DFT results

Q: What does r2SCAN give for the (001) surface of BaCuO2(O2) [P-1, #2] (outermost layer O, subsurface BaO, from the bulk band edges)?
A: The ionization energy is 4.7 eV.

Task: estimate the HSE06 result for the (100) surface of half-Heusler DyPtSb (outermost layer DySb, subsurface Pt, from the bulk band edges) (remark: 4f levels left out).
Answer: ionization energy 3.4 eV

Task: estimate the r2SCAN result for the (001) surface of SrZnTeO5 [C2/c, #15] (outermost layer half a layer of SrZnO, subsurface 2 O, from the bulk band edges).
Answer: ionization energy 6.0 eV

Task: estimate the r2SCAN result for the (100) surface of Ca3La2Si4 [P21/c] (ending in Si over La, from the bulk band edges).
Answer: ionization energy 4.5 eV

Q: What does HSE06 give for the (111) surface of CsC2O2 [C2/m] (ending in O over C, from the bulk band edges)?
A: The ionization energy is 5.3 eV.

Task: estimate the r2SCAN result for the (10-11) surface of huntite-type HoAl3(BO3)4 (outermost layer O, subsurface O and B, from the bulk band edges) (remark: 4f levels left out).
Answer: ionization energy 7.8 eV

Task: estimate the r2SCAN result for the (011) surface of Ca2P2Se6 [P21/c, #14] (outermost layer CaSe, subsurface Se, from the bulk band edges).
Answer: ionization energy 5.8 eV

Task: estimate the r2SCAN+rVV10 result for the (110) surface of CuAlTe2 [I-42d] (ending in CuAlTe2 over CuAlTe2, from the bulk band edges).
Answer: ionization energy 5.0 eV

Q: What does r2SCAN+U give for the (11-1) surface of MoSi2O6 [C2/c] (ending in O over Si, from the bulk band edges)?
A: The ionization energy is 7.5 eV.

Q: What does r2SCAN give for the (21-34) surface of ZrNb3O6 [R-3, #148] (outermost layer ZrNb3O6, subsurface ZrNb3O6, from the bulk band edges)?
A: The ionization energy is 4.0 eV.

Q: What does r2SCAN give for the (010) surface of wolframite-type GaTaO4 [P2/c] (ending in 2 O over Ga, from the bulk band edges)?
A: The ionization energy is 7.7 eV.

Q: What does r2SCAN give for the (001) surface of SrBi2B4O10 [P-1, #2] (outermost layer O, subsurface O and BiO, from the bulk band edges)?
A: The ionization energy is 6.1 eV.

Task: estimate the r2SCAN result for the (010) surface of ZnV2O6 [Pbcn, #60] (outermost layer 2 O, subsurface 4 O, from the bulk band edges).
Answer: ionization energy 8.7 eV

Task: estimate the HSE06 result for the (1-10) surface of ZnV3O8 [P1] (ending in O over O and Zn, from the bulk band edges).
Answer: ionization energy 7.1 eV

Task: estimate the HSE06 result for the (101) surface of anticotunnite Li2O (outermost layer Li2O, subsurface Li, from the bulk band edges) (remark: The electron affinity lies outside the usual range, so it may be wrong).
Answer: ionization energy 3.2 eV

Task: estimate the r2SCAN+rVV10 result for the (0001) surface of Mg2Ga2Se3S2 [P-3m1, #164] (outermost layer Se, subsurface Ga, from the bulk band edges).
Answer: ionization energy 5.1 eV